First-principles data

When a H interstitial defect (H_{i}) in PbTi3O7 (P21/m, #11) is calculated with r2SCAN with HSE06 band edges (remark: further charges may be stable), the trap level Et − Ev (+1/-1) is 2.97 eV and the trap depth Ec − Et (+1/-1) is 0.34 eV.
When substitutional Cl on the S site (Cl_{S}) in ZnS (zinc sulfide) (P3m1, #156) (1a site at (0, 0, 0.34)) is calculated with r2SCAN with HSE06 band edges, the trap level Et − Ev (+1/0) is 3.35 eV, the trap depth Ec − Et (+1/0) is 0.04 eV, the trap level Et − Ev (0/-1) is 3.37 eV and the trap depth Ec − Et (0/-1) is 0.02 eV. In the lab, ZnS (phase not stated) shows a defect level below the conduction band of 100 meV (for Cl, donor, anion site) and a defect level below the conduction band of 0.1 eV (for Cl, donor, Cl on S site).